DFT results

CsNa2TaSe3O [Cm] | LAK | harmonic average of the effective mass of holes over crystal directions 1.237 m₀